Formula, Case, Theory, Remark, Result
migration of the H atom deeper into NiAl at its Al-terminated (100) surface, "H coverage 10.6 nm⁻² (7 per cell), least strongly bound atom, lowest-energy subsurface site at depth ≤ 2.15 Å → lowest-energy site at depth 2.15–4.3 Å, others stay on the surface", r2SCAN+rVV10 on rescaled rev-vdW-DF2 geometries, not checked against measurements, "Ea (overall, without ZPE) 0.87 eV"
"hydroxylated m-HfO2(-111), OH_t = 2.3 nm⁻² and OH_br = 2.3 nm⁻² (t = terminal, br = bridging)", "reaction O-H* + ZrCp(NMe2)3 → O-Zr(C5H5)(NMe2)2* + HNMe2 (first ligand exchange), periodic surface cell, 1.31 nm²", rev-vdW-DF2//r2SCAN+rVV10, "r2SCAN+rVV10 missed its lab check on barriers; no saddle was found; the barrier from the intact adsorbed state is unknown; the path ends above the lowest product, and the step's own rise may be far lower", "energetic span of the reaction path, desorption included (largest rise from any state to a later one) 0.75 eV"